[r2SCAN+U] triclinic Co₂Ni₂SrO₈ (P1̄), without spin polarization: formation energy from the elements = -1.37 eV/atom
[r2SCAN] tetragonal BeZnMg₂Te₄ (I4̄2m): formation energy from the elements = -0.75 eV/atom
[vdW-DF3-opt2] trigonal Nb₈CuSi₂S₁₆F₆ (P3̄m1): formation energy from the elements = -1.57 eV/atom
[r2SCAN+rVV10] monoclinic Al₂BeSiO₆ (P2₁/c): formation energy from the elements = -3.18 eV/atom
[r2SCAN] monoclinic KC₃ON₄H (C2/c), without spin polarization: formation energy from the elements = -0.47 eV/atom
[PBEsol] tetragonal ZrCr₄N₅ (I4/m): formation energy from the elements = -0.80 eV/atom
[r2SCAN] GaBO3 (C2/c): formation energy from the elements = -2.25 eV/atom
[r2SCAN] cubic Ba₁₃Ra₃O₁₆ (Im3̄m): formation energy from the elements = -2.71 eV/atom
[r2SCAN] Y8CuSc7O16(O2)8 (Cm): formation energy from the elements = -2.96 eV/atom
[r2SCAN] ZrTiN2 (P63/mmc): formation energy from the elements = -1.89 eV/atom
[r2SCAN] orthorhombic CoTiAs (Pnma): formation energy from the elements = -0.76 eV/atom
[OFR2] cubic RuCoFe₂ (Fm3̄m): formation energy from the elements = 0.07 eV/atom